Calculated properties

- bare m-ZrO2(-111) surface, surface Zr atom (bonded to 6 O, and to O of the adsorbate; 1.3 Å below the adsorbate-free surface's top heavy atom) beside intact adsorbed H2O, areal coverage of 0.75 per square nanometer: HSE06 ΔSCF on r²SCAN+rVV10 geometries (remark: its lab check passed, but had no case like this; at best metastable, as a reacted form is lower; less sure for a transition metal in a compound) XPS chemical shift of Zr 3d5/2 from the substrate component 0.09 eV